DFT results

Crystal & Space group & Case & Functional & Remark & Result \\
\hline
tetragonal perovskite BTO & - & phosphorus in an interstitial position & hybrid DFT (HSE06) & the perfect host is probably unstable at 0 K; a lower state may be missing; a charge may not be stable; the host's gap is unsure; this method missed its lab check & (−1/+3) charge transition level above the VBM 3.33 eV; (−1/+3) charge transition level below the CBM 0.04 eV \\
sinoite (disilicon dinitride oxide) & - & substitutional fluorine impurity at the nitrogen site & G0W0@r²SCAN + r²SCAN relaxation energies & a charge may not be stable; the host's gap may be too narrow; the carriers probably lie mostly on the host's atoms; not converged with the cell's size; not checked against measurements & (−1/0) charge transition level above the VBM 5.24 eV; (−2/−1) charge transition level above the VBM 5.19 eV \\
single Au adatom on a freestanding 1T-HfSe$_2$ monolayer & - & - & rev-vdW-DF2 & such values missed their lab check & (0/+1) charge transition level above the VBM 0.44 eV; (0/+1) charge transition level below the CBM 0.13 eV; (+1/0) charge transition level relative to the vacuum level -5.25 eV; (−1/0) charge transition level above the VBM 0.59 eV; (−1/0) charge transition level below the CBM -0.03 eV; (0/-1) charge transition level relative to the vacuum level -5.10 eV \\
beta-silicon nitride & P6$_3$/m & substitutional selenium impurity at the nitrogen site, in its lowest form at each charge & DFT (r2SCAN) & a doubtful state; its two charges lie on unlike sites or axes; not checked against measurements & (−1/+1) charge transition level above the VBM 3.20 eV; dε(+1/-1)/dP, referenced to the VBM 5 meV/GPa; shift per unit pressure of the (+1/-1) trap depth measured from the conduction band edge, E$_C$ − E$_T$ 9 meV/GPa \\
zinc-blende InP & F-43m & interstitial Na & DD-RSH-CAM + a hydrogenic model with r²SCAN's band mass & a lower state may be missing; this method missed its lab check & (0/+1) charge transition level above the VBM 1.45 eV; (0/+1) charge transition level below the CBM 0.00 eV \\
substitutional Si on the Ga site in freestanding GaSe monolayer & - & - & r²SCAN+rVV10 with spin–orbit coupling & such values missed their lab check & (−1/+1) charge transition level above the VBM 1.89 eV; (−1/+1) charge transition level below the CBM 0.68 eV; (+1/-1) charge transition level relative to the vacuum level -4.17 eV \\
oxygen interstitial defect in a-In-Zn-O, In/Zn = 2/1 & - & at a site where it rests at charge 0 as a peroxide ion, with O bonded to Zn at 2.02 Å, In at 2.31 Å, and O bonded to In at 2.12 Å, Zn at 2.15 Å, Zn at 2.16 Å & DFT (r2SCAN) & a learned potential made the glass; not checked against measurements, and a related check on crystals missed; one site in one model & (−2/0) charge transition level above the VBM 0.42 eV \\
wurtzite CdSe & P63mc & Ga on Cd's site & r²SCAN+rVV10 with HSE06 band edges + a hydrogenic model with r²SCAN's band mass & spin-orbit coupling matters here, and is left out; this method missed its lab check & (0/+1) charge transition level above the VBM 1.57 eV; (0/+1) charge transition level below the CBM 0.02 eV \\
aluminum nitride (AlN) & - & substitutional antimony impurity at the aluminum site & hybrid DFT (HSE06) & a charge may not be stable; the host's gap may be too narrow & (−1/0) charge transition level above the VBM 4.76 eV; (−1/0) charge transition level below the CBM 0.84 eV; (−2/−1) charge transition level above the VBM 4.80 eV; (−2/−1) charge transition level below the CBM 0.79 eV \\
Bi adatom on a freestanding InSe monolayer & - & - & hybrid DFT (HSE06) & the defect holds the carrier little better than the perfect sheet does; such values missed their lab check & (+1/+2) charge transition level above the VBM -0.20 eV; (+1/+2) charge transition level below the CBM 2.46 eV; (+2/+1) charge transition level relative to the vacuum level -6.63 eV \\
gallium antimonide (GaSb) & - & substitutional nitrogen impurity at the antimony site & DD-RSH-CAM & an unsure finite-size correction; spin-orbit coupling matters here, and is left out; may be too deep; a lower state may be missing; a charge may not be stable; a less sure level & (−1/0) charge transition level above the VBM 0.64 eV; (−1/0) charge transition level below the CBM 0.37 eV \\
rutile titania & - & substitutional phosphorus impurity at the titanium site & DD-RSH-CAM & this method missed its lab check & (0/+1) charge transition level above the VBM 3.15 eV; (0/+1) charge transition level below the CBM 0.93 eV \\
N on S's site beside a vacancy of S in the same plane in free-standing monolayer 2H-WS2 & - & - & rev-vdW-DF2 & such values missed their lab check & (0/+1) charge transition level above the VBM -0.19 eV; (0/+1) charge transition level below the CBM 2.05 eV; (+1/0) charge transition level relative to the vacuum level -6.12 eV; (−1/0) charge transition level above the VBM 0.73 eV; (−1/0) charge transition level below the CBM 1.14 eV; (0/-1) charge transition level relative to the vacuum level -5.20 eV \\
adatom of H on the Se face on free-standing monolayer MoSSe (Janus 2H) & - & - & r²SCAN+rVV10 & the same atoms are lower as another defect; such values missed their lab check & (0/+1) charge transition level above the VBM 0.65 eV; (0/+1) charge transition level below the CBM 1.02 eV; (+1/0) charge transition level relative to the vacuum level -5.23 eV; (−1/0) charge transition level above the VBM 1.55 eV; (−1/0) charge transition level below the CBM 0.12 eV; (0/-1) charge transition level relative to the vacuum level -4.33 eV \\
HfO2 & Pca21 & N on O's site next to Si on Hf's site, in its lowest form at each charge & DFT (r2SCAN) & not checked against measurements & (+1/+3) charge transition level above the VBM 1.30 eV; dε(+3/+1)/dP, referenced to the VBM 12 meV/GPa; shift per unit pressure of the (+3/+1) trap depth measured from the conduction band edge, E$_C$ − E$_T$ -1 meV/GPa \\
ordered Hf$_{0.5}$Zr$_{0.5}$O$_2$ & P2$_1$ & substitutional tungsten impurity at the hafnium site, an ordered alloy & G0W0@r²SCAN + r²SCAN relaxation energies & spin-orbit coupling matters here, and is left out; less sure for a partly filled d or f shell; the host's gap may be too narrow; not converged with the cell's size; not checked against measurements & (+1/+2) charge transition level above the VBM 3.09 eV \\
single H adatom on a freestanding 1T-ZrS$_2$ monolayer & - & - & dielectric-dependent range-separated hybrid r²SCAN & a shallow level, mostly set by the cell's size; depends on the cell's size; such values missed their lab check & (0/+1) charge transition level above the VBM 2.18 eV; (0/+1) charge transition level below the CBM 0.68 eV; (+1/0) charge transition level relative to the vacuum level -5.32 eV \\
Ti on Mo's site beside an adatom of H in free-standing monolayer 2H-MoTe2 & - & - & hybrid DFT (HSE06) & the same atoms are lower as another defect; such values missed their lab check & (0/+1) charge transition level above the VBM -0.06 eV; (0/+1) charge transition level below the CBM 1.63 eV; (+1/0) charge transition level relative to the vacuum level -5.28 eV; (−1/0) charge transition level above the VBM 0.64 eV; (−1/0) charge transition level below the CBM 0.93 eV; (0/-1) charge transition level relative to the vacuum level -4.57 eV \\
β-gallium(III) oxide & - & titanium in an interstitial position & hybrid DFT (HSE06) & a lower state may be missing; less sure for a partly filled d or f shell; the host's gap may be too narrow; this method missed its lab check & (+3/+4) charge transition level above the VBM 2.87 eV; (+3/+4) charge transition level below the CBM 1.35 eV; (+2/+3) charge transition level above the VBM 3.71 eV; (+2/+3) charge transition level below the CBM 0.51 eV \\
an extra Al atom in amorphous MgAl2O4 & - & mean over cells' lowest sites & HSE06 on r²SCAN geometries & not checked against measurements; a learned potential made the glass; a charge between them is left out, as it didn't stay on the guest & (+1/+3) charge transition level above the VBM 4.14 eV \\
alpha-quartz silicon dioxide & P3$_2$21 & substitutional sulfur impurity at the oxygen site, net spin 0 μB at charge +2 and 1 μB at charge +1 & hybrid DFT (HSE06) & it has rearranged away from the named sites; the same atoms are lower as another defect & (+1/+2) charge transition level above the VBM 0.08 eV; (+1/+2) charge transition level below the CBM 7.74 eV \\
alpha-quartz GeO2 & P3121 & interstitial As & r²SCAN with HSE06 band edges & a lower state may be missing; a charge may not be stable; an unsure finite-size correction; the carriers may be the host's own; the host's gap may be too narrow; the carriers probably lie mostly on the host's atoms & (+3/+5) charge transition level above the VBM 0.10 eV; (+3/+5) charge transition level below the CBM 5.38 eV \\
F_Se point defect in suspended monolayer 1T-ZrSe$_2$ & - & - & dielectric-dependent range-separated hybrid r²SCAN & a shallow level, mostly set by the cell's size; depends on the cell's size; such values missed their lab check & (0/+1) charge transition level above the VBM 1.33 eV; (0/+1) charge transition level below the CBM 0.50 eV; (+1/0) charge transition level relative to the vacuum level -5.17 eV \\
monoclinic ZrO2 & P21/c & Ru on Zr's site, in its lowest form at each charge & DFT (r2SCAN) & not checked against measurements & (−1/0) charge transition level above the VBM 2.25 eV; dε(0/-1)/dP, referenced to the VBM 16 meV/GPa; shift per unit pressure of the (0/-1) trap depth measured from the conduction band edge, E$_C$ − E$_T$ -15 meV/GPa \\
rutile stannic oxide & - & oxygen–tin divacancy, in its lowest form at each charge & DD-r²SCAN & not checked against measurements & (−2/−1) charge transition level above the VBM 2.63 eV; dε(-1/-2)/dP, referenced to the VBM 4 meV/GPa; shift per unit pressure of the (-1/-2) trap depth measured from the conduction band edge, E$_C$ − E$_T$ 50 meV/GPa \\
gallium(III) phosphide (GaP) & - & tungsten in an interstitial position & DD-RSH-CAM & a lower state may be missing; spin-orbit coupling matters here, and is left out; less sure for a partly filled d or f shell; this method missed its lab check & (+1/+2) charge transition level above the VBM 0.63 eV; (+1/+2) charge transition level below the CBM 1.68 eV; (0/+1) charge transition level above the VBM 1.14 eV; (0/+1) charge transition level below the CBM 1.17 eV \\
alpha-aluminum oxide & - & substitutional bromine impurity at the oxygen site, net spin 1 μB at charge +2 and 0 μB at charge +1, in a metastable form at charge +2 & DD-r²SCAN & one charge is never the lowest (negative U) & (+1/+2) charge transition level above the VBM 1.30 eV; (+1/+2) charge transition level below the CBM 8.85 eV \\
germanium (Ge) & - & substitutional hafnium & r²SCAN with HSE06 band edges & an unsure finite-size correction; spin-orbit coupling matters here, and is left out; less sure for a partly filled d or f shell; a charge may not be stable; this method missed its lab check & (−1/0) charge transition level above the VBM 0.74 eV; (−1/0) charge transition level below the CBM 0.02 eV \\
vacancy–substitutional complex V_S–Y_Mo in a freestanding 2H-MoS$_2$ sheet & - & - & hybrid DFT (HSE06) & a charge is only barely stable; such values missed their lab check & (0/+1) charge transition level above the VBM 0.10 eV; (0/+1) charge transition level below the CBM 2.12 eV; (+1/0) charge transition level relative to the vacuum level -6.28 eV \\
sellaite (magnesium fluoride) & - & boron in an interstitial position & DD-RSH-CAM & a lower state may be missing; the host's gap may be too wide; this method missed its lab check & (+1/+3) charge transition level above the VBM 9.13 eV; (+1/+3) charge transition level below the CBM 5.08 eV; (0/+1) charge transition level above the VBM 11.05 eV; (0/+1) charge transition level below the CBM 3.15 eV; (−1/0) charge transition level above the VBM 11.32 eV; (−1/0) charge transition level below the CBM 2.89 eV \\
wurtzite BeO & P63mc & Ge on Be's site & G0W0@r²SCAN + r²SCAN relaxation energies & a charge may not be stable; the host's gap may be too narrow; not converged with the cell's size; not checked against measurements & (0/+1) charge transition level above the VBM 5.78 eV \\
indium(III) arsenide (InAs) & - & boron in an interstitial position & r²SCAN+rVV10 with HSE06 band edges & a charge may not be stable; a lower state may be missing; spin-orbit coupling matters here, and is left out; this method missed its lab check & (+1/+3) charge transition level above the VBM 0.05 eV; (+1/+3) charge transition level below the CBM 0.38 eV \\